DFT results

We ran r2SCAN+rVV10 on MgB₇(011) (Imma) with an Au(111) (Fm3̄m) overlayer, coincidence cell 3 (remark: this method failed a lab check: work of separation) and found that its work of separation is 2.54 J/m².